[DFT-PBE] O10 Sb1 Ta3 (#6), uniaxially strained by +0.75% along [010]: average volume per atom = 14.2 A^3/atom